{"compound": "In2Al5As4Bi3", "space_group": "R3m", "method": "PBEsol", "bulk modulus [GPa]": 51}